Compound & Space group & Method & Result & measured \\
\hline
orthorhombic La4Pd3Sn & Pmm2 & r2SCAN+rVV10 & ρ_calc 7.65 g/cm³; E_compound − E_competing phases 57 meV/atom; E_coh 5.03 eV per atom; density of states at the Fermi energy 0.67 per eV per atom & - \\
tetragonal Ba2OSe & P4/nmm & r2SCAN+rVV10 & ρ_calc 5.28 g/cm³; E_compound − E_competing phases 29 meV/atom; E_coh 5.08 eV per atom & - \\
β-As2Te3 & R-3m & r2SCAN+D4 & ρ_calc 6.20 g/cm³; E_compound − E_competing phases 19 meV/atom & As2Te3 (monoclinic, C2/m): density 6 g/cm³ (single crystal, 293 K) \\
orthorhombic CdTi2O5 & Cmcm & r2SCAN meta-GGA & ρ_calc 4.81 g/cm³; E_compound − E_competing phases 50 meV/atom; E_coh 5.87 eV per atom & - \\
YTi2Ga4 & I4/mmm & r2SCAN+rVV10 & ρ_calc 6.28 g/cm³; E_compound − E_competing phases 24 meV/atom; E_coh 4.38 eV per atom; density of states at the Fermi energy 0.51 per eV per atom & - \\
tetragonal Ca2AgMn2V3O12 & I41/acd & r2SCAN+U & ρ_calc 4.30 g/cm³; E_compound − E_competing phases 0 meV/atom & - \\
Ba2Zn3Ga5 & P-4m2 & r2SCAN+rVV10 & ρ_calc 6.30 g/cm³; E_compound − E_competing phases 12 meV/atom; E_coh 2.90 eV per atom; density of states at the Fermi energy 0.34 per eV per atom & - \\
tetragonal SrCuSeF & P4/nmm & r2SCAN meta-GGA & ρ_calc 5.71 g/cm³; E_compound − E_competing phases -14 meV/atom; E_coh 4.53 eV per atom & - \\
BaSi6N8 & Imm2 & r2SCAN meta-GGA & ρ_calc 3.86 g/cm³; E_compound − E_competing phases -12 meV/atom; E_coh 5.87 eV per atom & - \\
cubic Sc4Sn3 & I-43d & r2SCAN+rVV10 & ρ_calc 5.37 g/cm³; E_compound − E_competing phases 17 meV/atom; E_coh 4.65 eV per atom; density of states at the Fermi energy 0.18 per eV per atom & - \\
rhombohedral Pd2CuAl4 & R-3m & r2SCAN+rVV10 & ρ_calc 6.09 g/cm³; E_compound − E_competing phases 30 meV/atom; E_coh 4.60 eV per atom; density of states at the Fermi energy 0.29 per eV per atom & - \\
tetragonal Ag2BeSiTe4 & I-4 & r2SCAN+rVV10 & ρ_calc 5.72 g/cm³; E_compound − E_competing phases 4 meV/atom; E_coh 3.29 eV per atom & - \\